| crystal | case | method | remark | isotropic ²⁷Al hyperfine coupling a [MHz] | axial ²⁷Al hyperfine coupling b (A∥ = a + 2b) [MHz] |
|---|---|---|---|---|---|
| AlN | pair made of a Zn atom occupying an Al lattice site and a Zr atom occupying an Al lattice site, charge +1, spin 1/2, about Cs symmetry, nucleus: Al with 4 N at 1.87 to 1.90 Å, 1.9 Å from the atom with the most spin | PBEsol on HSE06 geometries | the isotropic part lacks core polarization | -15.6 | 0.69 |
| corundum (Al2O3) | pair made of a Ga atom occupying an Al lattice site and an O vacancy, charge +1, spin 1/2, about C1 symmetry, nucleus: Al with 5 O at 1.78 to 1.96 Å, 2.88 Å from the atom with the most spin | PBEsol on HSE06 geometries | this charge is never the stable one; the isotropic part lacks core polarization | 20.6 | 4.03 |